## α-cristobalite SiO2(101) with 4.9 single silanols per nm², reaction O-V(NEtMe)3* → O-VH(NEtMe)2* + MeN=CHMe (β-hydride elimination; following O-H* + V(NEtMe)4 → O-V(NEtMe)3* + HNEtMe; the grafted V is bonded to one O of the surface), 1.63 nm² cell
r2SCAN+rVV10 results
Bader atomic charge Q(V) of the reacting atom in the transition-state structure: 1.88 e
Bader atomic charge Q(C) of the reacting atom in the transition-state structure: 0.59 e
Bader atomic charge Q(N) of the reacting atom in the transition-state structure: -1.26 e
Bader atomic charge Q(H) of the reacting atom in the transition-state structure: -0.34 e